Simulation summary

Within r2SCAN+rVV10, an orthorhombic BaAg2(112)/body-centered cubic W(110) stack is found to have a work of separation per unit area of 2.33 J m⁻², a minimum atom–atom distance between film and substrate of 2.72 Å and a ΔΦ (BaAg2 relative to W) of -2.18 eV.
Within r2SCAN+rVV10, a layered LiNbO2(0001)/tetragonal MgF2(110) stack, lattice match 2 is found to have a work of separation per unit area of 0.483 J m⁻², a minimum atom–atom distance between film and substrate of 1.82 Å and an interface dipole potential of -1.15 eV.
an orthorhombic ThSe2(101)/monoclinic As2Se3(010) stack was studied in r2SCAN+rVV10, where its work of separation per unit area equals 0.290 J m⁻², its minimum atom–atom distance between film and substrate equals 2.80 Å and its interface dipole potential equals 0.171 eV.
a chalcopyrite-type CuPN2(101)/cubic Si(100) stack was studied in r2SCAN+rVV10, where its work of separation per unit area equals 2.87 J m⁻², its minimum atom–atom distance between film and substrate equals 1.74 Å and its interface dipole potential equals 0.161 eV.
Within r2SCAN+rVV10, a tetragonal K2MgH4(001)/cubic GaAs(100) stack is found to have a work of separation per unit area of 0.650 J m⁻², a minimum atom–atom distance between film and substrate of 1.77 Å and an interface dipole potential of -3.35 eV.
an orthorhombic PtO2(010)/cubic ZnTe(110) stack was studied in r2SCAN+rVV10, where its work of separation per unit area equals 1.22 J m⁻², its minimum atom–atom distance between film and substrate equals 1.93 Å and its interface dipole potential equals 2.22 eV.
Within r2SCAN+rVV10, R-3m Y2C(10-14) on P63/m Si3N4(10-10) (remark: this method failed a lab check: work of separation) is found to have a work of separation per unit area of 3.25 J m⁻².
the Al2SiO5(101) (andalusite structure)/Ni(111) interface was studied in r2SCAN+rVV10 (remark: this method failed a lab check: a work of adhesion's change between two substrates), where its interface separation energy equals 0.920 J m⁻², its work of adhesion Wad (at most 2γ_metal) equals 0.921 J m⁻² and its contact angle (CA) equals 129 degrees.
Within r2SCAN+rVV10, a CsCl-type HoMg(100)/NaCl-type PaN(100) stack is found to have a work of separation per unit area of 2.18 J m⁻², a minimum atom–atom distance between film and substrate of 2.33 Å and a ΔΦ (HoMg relative to PaN) of 0.350 eV.
a monoclinic Ni3Sn4(001)/TiSi2(001) (Fddd) stack was studied in r2SCAN+rVV10, where its work of separation per unit area equals 2.57 J m⁻², its minimum atom–atom distance between film and substrate equals 2.30 Å and its ΔΦ (Ni3Sn4 relative to TiSi2) equals 0.716 eV.
Within r2SCAN+rVV10, Fm-3m K2Se(111) on C2/m Y2Si2O7(010) is found to have a work of separation per unit area of 0.880 J m⁻², a minimum atom–atom distance between film and substrate of 2.45 Å and an interface dipole potential of -0.723 eV.
an orthorhombic Nb5B6(010)/tetragonal Ca4Sb2O(001) stack was studied in r2SCAN+rVV10 (remark: this method failed a lab check: work of separation), where its work of separation per unit area equals 2.14 J m⁻².
Within r2SCAN+rVV10, an orthorhombic Cu3Sn(001)/face-centered cubic Au(100) stack is found to have a work of separation per unit area of 2.08 J m⁻², a minimum atom–atom distance between film and substrate of 2.56 Å and a ΔΦ (Cu3Sn relative to Au) of -0.507 eV.
a face-centered cubic Al(111)/cubic Ar(111) stack was studied in r2SCAN+rVV10 (remark: this method failed a lab check: work of separation), where its work of separation per unit area equals 0.146 J m⁻².
Within r2SCAN+rVV10, a hexagonal Ti(0001)/orthorhombic SrCaGe(100) stack (remark: this method failed a lab check: work of separation) is found to have a work of separation per unit area of 1.34 J m⁻².
Within r2SCAN+rVV10, the AlF3(01−12) (rhombohedral trifluoride structure)/W(110) interface (remark: this method failed a lab check: a work of adhesion's change between two substrates) is found to have an interface separation energy of 0.590 J m⁻², a work of adhesion Wad (at most 2γ_metal) of 0.586 J m⁻² and a contact angle (CA) of 148 degrees.